| crystal | symmetry | case | method | remark | result | expt. |
|---|---|---|---|---|---|---|
| rhombohedral ordered Ga0.5Al0.5P | R3m | at the lattice parameters of InAlP2 | TPSS | - | hole eff. mass (directional harmonic avg.) 0.233 m_e | - |
| B2 MgY | Pm-3m | uniaxial strain ∥ [110]: +0.8% | r²SCAN | - | room-temperature resistivity 31.5 μΩ·cm | - |
| FeSe2 | Pa-3 | - | PET-OMAD-S (machine-learned potential) | - | Voigt–Reuss–Hill shear modulus 108.0 GPa; modulus of elasticity (Hill average) 256.8 GPa; elastic constant C11 315.1 GPa; elastic constant C12 48.46 GPa; elastic constant C44 93.81 GPa; Poisson's ratio (Voigt–Reuss–Hill average) 0.188 | - |
| rocksalt zirconium carbide | Fm-3m | - | r²SCAN | - | room-temperature resistivity 18.1 μΩ·cm | resistivity 42 μΩ cm (cubic (A1)) |
| wurtzite ZnS | P63mc | +2.25% biaxial strain in the (0001) plane, other dimensions held | Stillinger-Weber (force field) | - | energy relative to the unstrained structure 9.393 meV atom⁻¹; average in-plane stress (σ_xx + σ_yy)/2 (tensile > 0) 3.327 GPa | - |
| ZnSiO3 | R-3c | - | r²SCAN | doubtful: it includes the strain energy of another functional's geometry | formation enthalpy -2.15 eV atom⁻¹ | ZnSiO3 (phase not stated): formation enthalpy -1262 kJ/mol |
| trigonal ordered AlP0.5As0.5 | P3m1 | (11-20) plane strained biaxially by -2.4% | PET-OMat-S+D3(BJ) (machine-learned potential) | - | lattice thermal conductivity at 300 K, averaged over x, y and z 41.39 W/m·K; in-plane (⊥ c) lattice thermal conductivity at 300 K 45.58 W/m·K; c-axis component of the lattice thermal conductivity tensor at 300 K 33.02 W/m·K; average lattice thermal conductivity of the isotopically pure crystal at 300 K 41.39 W/m·K | - |
| NaCl-type calcium selenide | - | (001) plane strained biaxially by +1% | GGA-PBE | - | energy relative to the unstrained structure 1.585 meV atom⁻¹; average in-plane stress (σ_xx + σ_yy)/2 (tensile > 0) 1.103 GPa | - |